Crystal, Space group, Method, Result
monoclinic Hg4BiS2Cl5, No. 4, r2SCAN+rVV10, electron effective mass along the b axis 0.33 m_0; electron effective mass in a direction tilted 7 degrees from the a axis 0.58 m_0; effective mass of electrons at an angle of 7° to the normal of the ab plane 1.6 m_0
orthorhombic Ni4Hf3Ge4, No. 71, r2SCAN, occupation n_5d per Hf atom 3.2; band center ε_5d − E_F of occupied Hf states -3.07 eV; occupation n_3d per Ni atom 8.9; band center ε_3d − E_F of occupied Ni states -2.37 eV; occupation n_4s per Ge atom 1.3; band center ε_4s − E_F of occupied Ge states -9.87 eV
Y2NiPt3Si4, P-4m2, r2SCAN, unscreened free-carrier plasma energy ħω_p 4.81 eV; lowest bare plasma energy over all polarisations 3.85 eV; lowest volume plasmon energy E_p 18.09 eV; −Re(ε)/Im(ε) at a wavelength of 633 nm 0.14; solar absorptance of an opaque sample 43 %; light transmittance τ_v of a 10 nm layer 39 %
tri-alpha-PbO2-type Ta2ZnO6, -, r2SCAN, bandgap pressure coefficient α_P -8.4 meV/GPa; theoretical band gap volume deformation potential 1.52 eV; theoretical derivative of the smallest direct gap with respect to ln V 0.79 eV; bulk modulus B 181 GPa